{"compound": "a-InGaZnO4 cooled at a rate of 3 × 10¹² K/s", "system": "In atom (bonded to 5 O; 3.74 Å from the defect) at an O vacancy holding one H (charge +1; as H on metal; the missing O was bonded to 1 Ga and 3 Zn; nearest metals Ga at 1.8 Å, Zn at 1.9 Å, Zn at 2.9 Å, Zn at 3.1 Å and Ga at 3.3 Å)", "method": "HSE06 on r2SCAN geometries", "remark": "such values missed their lab check, which had only other elements; a learned potential made the glass; includes a lasting rearrangement of the glass", "¹¹⁵In NMR quadrupolar coupling parameter C_Q [MHz]": 240}
{"compound": "amorphous multicomponent oxide with In, Ga and Zn cations in a mole ratio of 2:1:1", "system": "In atom (bonded to 6 O; 3.95 Å from the defect) at an O vacancy holding one H (charge -1; as H on metal; the missing O was bonded to 2 In and 1 Ga; nearest metals Ga at 1.5 Å, In at 1.7 Å, In at 2.3 Å, Ga at 3.8 Å and In at 3.9 Å)", "method": "r2SCAN meta-GGA", "remark": "such values missed their lab check, which had only other elements; a learned potential made the glass; metals trap two of the electrons, and in HSE06 such forms are almost never as stable as charge +1", "¹¹⁵In NMR quadrupolar coupling parameter C_Q [MHz]": 108, "η_Q": 0.31}
{"compound": "a-In-Zn-O (cation ratio In:Zn = 1:1)", "system": "In atom (bonded to 5 O; to 6 O without the defect; 2.02 Å from the defect) at an O vacancy (charge +2; the missing O was bonded to 2 In and 1 Zn; nearest metals In at 2.0 Å, In at 2.1 Å, Zn at 2.8 Å, Zn at 3.3 Å and Zn at 3.5 Å)", "method": "LAK on r2SCAN geometries", "remark": "such values missed their lab check, which had only other elements; a learned potential made the glass", "¹¹⁵In NMR quadrupolar coupling parameter C_Q [MHz]": -169}
{"compound": "amorphous In-Ga-Zn oxide (In:Ga:Zn = 3:1:2)", "system": "In atom (bonded to 6 O at 2.05 to 2.23 Å), defect-free, quenched sample 3", "method": "r2SCAN with semicore states", "remark": "such values missed their lab check, which had only other elements; a learned potential made the glass", "¹¹⁵In NMR quadrupolar coupling parameter C_Q [MHz]": -194}
{"compound": "amorphous multicomponent oxide with In, Ga and Zn cations in a mole ratio of 2:1:2", "system": "In atom (bonded to 6 O; 3.94 Å from the defect) at an O vacancy (charge 0; the missing O was bonded to 2 Ga and 1 Zn; nearest metals Ga at 1.4 Å, Ga at 1.7 Å, Zn at 2.0 Å, Zn at 3.0 Å and In at 3.2 Å)", "method": "HSE06 on r2SCAN geometries", "remark": "such values missed their lab check, which had only other elements; a learned potential made the glass", "¹¹⁵In NMR quadrupolar coupling parameter C_Q [MHz]": -170}
{"compound": "amorphous multicomponent oxide with In, Ga and Zn cations in a mole ratio of 4:2:3", "system": "In atom (bonded to 5 O; 3.93 Å from the defect) at an O vacancy holding two H (charge +2; as one H on metal and a hydroxyl; the missing O was bonded to 1 In, 1 Ga and 2 Zn; nearest metals Ga at 1.8 Å, Zn at 2.1 Å, In at 2.5 Å, Zn at 2.9 Å and Zn at 3.5 Å)", "method": "HSE06 on r2SCAN geometries", "remark": "such values missed their lab check, which had only other elements; a learned potential made the glass", "¹¹⁵In NMR quadrupolar coupling parameter C_Q [MHz]": 249}
{"compound": "amorphous multicomponent oxide with In, Ga and Zn cations in a mole ratio of 10:1:1", "system": "In atom (bonded to 5 O; 3.61 Å from the defect) at an O vacancy holding one H (charge +1; as H on metal; the missing O was bonded to 3 In; nearest metals In at 1.8 Å, In at 2.2 Å, In at 2.3 Å, In at 3.2 Å and In at 3.6 Å)", "method": "LAK on r2SCAN geometries", "remark": "such values missed their lab check, which had only other elements; a learned potential made the glass", "¹¹⁵In NMR quadrupolar coupling parameter C_Q [MHz]": -242}
{"compound": "a-In-Ga-O (cation ratio In:Ga = 3:1)", "system": "In atom (bonded to 6 O; 3.92 Å from the defect) at interstitial H (charge +1; as a hydroxyl; nearest metals In at 2.6 Å, In at 2.7 Å, In at 2.8 Å, Ga at 2.9 Å and In at 3.5 Å)", "method": "LAK on r2SCAN geometries", "remark": "such values missed their lab check, which had only other elements; a learned potential made the glass; the sign means little, as η is near 1", "¹¹⁵In NMR quadrupolar coupling parameter C_Q [MHz]": 164}